Computed values

## TaCo2 (Fd-3m), W substituting for Ta, 1 in 8
r2SCAN results
remark: doubtful
cell spin magnetic moment: 25.77 μB

## rhombohedral CuInSn(11-20) surface (No. 166), 6.7 Å film
r2SCAN+SOC results
WF: 4.3 eV

## rhombohedral BaSrZn2 (No. 160)
optPBE-vdW results
electronic DOS in a window of about ±0.4 eV centered on the Fermi energy: 0.999 states/eV per atom

## trigonal Co2Ni3Cu (No. 164)
EAM (force field) results
incompressibility: 172 GPa